First-principles data

Task: estimate the RPBE ΔSCF on r2SCAN+rVV10 geometries result for a surface Ru atom (bonded to 9 Ru, and to Cl of the adsorbate; 1.2 Å below the adsorbate-free surface's top heavy atom; one of 3 alike) beside reacted SiHCl3 (split into Cl2Si (on O and Ru), H (on Ru) and Cl (on Ru)) on Ru(0001) slab with an ordered (2×2) overlayer of O adatoms in threefold hcp positions (¼ monolayer) (areal coverage of 0.99 per square nanometer) (remark: its lab check passed, but had no case like this; other products may be lower).
Answer: binding energy Eb of the ruthenium 3d5/2 level with respect to the Fermi energy after calibration to one experimental line 279.75 eV and Ru 3d5/2 chemical shift referenced to the substrate's own Ru 3d5/2 line -0.25 eV